Simulation summary

Calculations on the reaction H2O* + O* → 2 OH* on Mo/Si-terminated tetragonal MoSi2(110) with rev-vdW-DF2 (remark: this method missed its lab check; a lower minimum lies just before the saddle) yield a reaction barrier referenced to the separately adsorbed reactants of 0.27 eV.
Calculations on CH2C(O)CC(CH)O* + O* → CH2C(O)CC(C)O* + OH* on Mo(110) with optB88-vdW//rev-vdW-DF2 (remark: the same calculation in rev-vdW-DF2 missed its lab check) yield a reaction barrier referenced to the separately adsorbed reactants of 1.38 eV.
Calculations on the reaction Ru(C2H5)Cp(CO)2* + O* → Ru(C2H5)Cp(CO)* + CO2* on Ru(0001) precovered with 5.0 O per nm² (1.59 nm² cell) with r2SCAN+rVV10//rev-vdW-DF2 (remark: the same calculation in rev-vdW-DF2 missed its lab check on clean surfaces' barriers; the barrier may be too low, as DFT didn't follow the whole path; DFT didn't follow the whole path) yield a reaction barrier referenced to the separately adsorbed reactants of 1.47 eV.
With RPBE//rev-vdW-DF2, we obtain for the reaction Rh(MeCp)(chd)* + O* → Rh(cyclo[CH2CHCHCHCHCH])(MeCp)* + OH* on Rh(111) (chd: 1,3-cyclohexadiene) a reaction barrier referenced to the separately adsorbed reactants of 1.22 eV.
With r2SCAN+rVV10//rev-vdW-DF2, we obtain for H2* + I* → HI* + H* on an Si-terminated Mo3Si(110) slab (remark: the same calculation in rev-vdW-DF2 missed its lab check; the top lies below the separated reactants or products) a reaction barrier referenced to the separately adsorbed reactants of 1.19 eV.
Calculations on the reaction IrF6* + H* → IrF5* + HF* on Ir(211) with r2SCAN+rVV10//rev-vdW-DF2 (remark: the same calculation in rev-vdW-DF2 missed its lab check; only an estimate, as no saddle converged) yield a reaction barrier referenced to the separately adsorbed reactants of 1.19 eV.
Calculations on the reaction Al(CH3CH(CH2)CH3)3Cl* + Ti(N(CH3)2)2Cl* → Ti(CH3CH(CH2)CH3)(N(CH3)2)2Cl* + Al(CH3CH(CH2)CH3)2Cl* on Al-terminated γ-TiAl(110) with r2SCAN+rVV10//rev-vdW-DF2 (remark: the same calculation in rev-vdW-DF2 missed its lab check; the energy of spin polarization is rev-vdW-DF2's; a lower minimum lies just before the saddle; the slab's lower magnetic state isn't used) yield a reaction barrier referenced to the separately adsorbed reactants of 1.68 eV.
With RPBE//rev-vdW-DF2, we obtain for H2O* + I* → HI* + OH* on Al-terminated Al3Ta(110) (remark: a lower minimum lies just before the saddle) a reaction barrier referenced to the separately adsorbed reactants of 0.68 eV.
With r2SCAN+rVV10//rev-vdW-DF2, we obtain for CH3C* + O* → CH2C* + OH* on W(110) (remark: the same calculation in rev-vdW-DF2 missed its lab check) a reaction barrier referenced to the separately adsorbed reactants of 1.79 eV.